At the HSE06@PBE level, HfSi7C8 (P3m1) shows a theoretical band gap of 1.77 eV.
At the PBE+D3(BJ) level, ordered In0.25Ga0.75S (P3m1, #156) shows a hole conductivity effective mass (directional harmonic mean) of 0.364 m_e, a VRH shear modulus G of 20.55 GPa, a VRH Young's modulus of 51.21 GPa, an elastic modulus C11 of 99.64 GPa and an elastic modulus C12 of 28.86 GPa.
At the DFT-r2SCAN level, SnSb (F-43m, #216) shows a mass density of 5.005 g/cc, a mean nearest-neighbour (NN) spacing of 2.959 angstrom, a lattice parameter a of 6.834 angstrom and a min. NN distance for Sn of 2.959 angstrom. In experiments on SnSb (phase not stated), the density is 6.94 g/cm³.
At the DFT-PBE level, NiCo2Ir (R-3m, #166) (at the lattice parameters of FeCo2Ni) (remark: doubtful) shows a net magnetization of 0.98 Bohr magnetons per atom.